Computed values

* RbNa<sub>2</sub>Cd<sub>2</sub>F<sub>7</sub> [I4/mmm]: r2SCAN distance between the nearest cadmium and fluorine atoms 2.17 Å, distance between the nearest sodium and fluorine atoms 2.25 Å, distance between the nearest rubidium and fluorine atoms 3.16 Å